DFT results

We ran r²SCAN+rVV10 on tetragonal Bi2InY in P4/mmm and found that its ε′(633 nm) is -12 and its imaginary permittivity ε″ at 633 nm is 16.
We ran r²SCAN on tetragonal In7CuLa2 in P4mm and found that its ε′(633 nm) is -5.0 and its imaginary permittivity ε″ at 633 nm is 28.
When rhombohedral In3Se4 in R-3m is calculated with r²SCAN+rVV10, the ε′(633 nm) is 6.0 and the imaginary permittivity ε″ at 633 nm is 2.9.
When orthorhombic GaTi2Si in Amm2 is calculated with r²SCAN, the ε′(633 nm) is 2.8 and the imaginary permittivity ε″ at 633 nm is 21.
When Ni5GaAl2 in Cmmm is calculated with r²SCAN, the ε′(633 nm) is -9.8 and the imaginary permittivity ε″ at 633 nm is 18.
We ran r²SCAN on hexagonal Ni4CaSrGe2 in P-6m2 and found that its ε′(633 nm) is -1.7 and its imaginary permittivity ε″ at 633 nm is 9.8.
When hexagonal Ga2Ni3Sc in P6/mmm is calculated with r²SCAN, the ε′(633 nm) is -3.2 and the imaginary permittivity ε″ at 633 nm is 12.
We ran r²SCAN on hexagonal Pd6La2As3 in P-62m and found that its ε′(633 nm) is 1.2 and its imaginary permittivity ε″ at 633 nm is 20.
When LaMg3Rh4 in P4/mmm is calculated with r²SCAN, the ε′(633 nm) is -3.4 and the imaginary permittivity ε″ at 633 nm is 19.
When orthorhombic Zn2HfSc2 in Cmcm is calculated with r²SCAN, the ε′(633 nm) is 2.8 and the imaginary permittivity ε″ at 633 nm is 20.
When triclinic IrSi4P4 in P1 is calculated with r²SCAN, the ε′(633 nm) is 7.5 and the imaginary permittivity ε″ at 633 nm is 2.1.
We ran r²SCAN on tetragonal Al2Ga2Pr in I4/mmm and found that its ε′(633 nm) is -3.5 and its imaginary permittivity ε″ at 633 nm is 26.